First-principles data

Ca2Zn2Sn3 (Cmcm) / DFT-r2SCAN / interband ε2 (0.5 eV): 38 / interband ε2 (0.75 eV): 26 / interband ε2 (1 eV): 27 / interband ε2 (1.25 eV): 25 / interband ε2 (1.5 eV): 28 / interband ε2 (2 eV): 29
YPd3Si (P4mm, no. 99) / DFT-r2SCAN / interband ε2 (0.5 eV): 38 / interband ε2 (0.75 eV): 51 / interband ε2 (1 eV): 38 / interband ε2 (1.25 eV): 29 / interband ε2 (1.5 eV): 24 / interband ε2 (2 eV): 13
CaLaPdSn2 (C2/m, no. 12) / DFT-r2SCAN / interband ε2 (3 eV): 10 / interband ε2 (5 eV): 6.9
Ca2RuGa2 (Immm, no. 71) / DFT-r2SCAN / interband ε2 (3 eV): 9.7 / interband ε2 (5 eV): 4.1
TaPd2Zn (P4/mmm, no. 123) / DFT-r2SCAN / interband ε2 (3 eV): 10 / interband ε2 (5 eV): 9.9
Ni9SiSb2 (P4/mmm, no. 123) / DFT-r2SCAN / interband ε2 (3 eV): 9.4 / interband ε2 (5 eV): 8.4
BaRh2Ga (R-3m) / DFT-r2SCAN / interband ε2 (3 eV): 12 / interband ε2 (5 eV): 2.9
CuPtSe4 (P2/m, no. 10) / DFT-r2SCAN / interband ε2 (0.5 eV): 37 / interband ε2 (0.75 eV): 12 / interband ε2 (1 eV): 18 / interband ε2 (1.25 eV): 21 / interband ε2 (1.5 eV): 19 / interband ε2 (2 eV): 17
YZn11Ga (C2/m) / DFT-r2SCAN / interband ε2 (0.5 eV): 53 / interband ε2 (0.75 eV): 41 / interband ε2 (1 eV): 42 / interband ε2 (1.25 eV): 40 / interband ε2 (1.5 eV): 43 / interband ε2 (2 eV): 45
Zr3Ir2PtZn3 (P-62m) / DFT-r2SCAN / interband ε2 (3 eV): 16 / interband ε2 (5 eV): 10
MgPdPt3 (P21/m, no. 11) / DFT-r2SCAN / interband ε2 (0.5 eV): 80 / interband ε2 (0.75 eV): 58 / interband ε2 (1 eV): 44 / interband ε2 (1.25 eV): 44 / interband ε2 (1.5 eV): 42 / interband ε2 (2 eV): 31
La3Pd3Pt (Imm2, no. 44) / DFT-r2SCAN / interband ε2 (0.5 eV): 64 / interband ε2 (0.75 eV): 31 / interband ε2 (1 eV): 20 / interband ε2 (1.25 eV): 17 / interband ε2 (1.5 eV): 15 / interband ε2 (2 eV): 17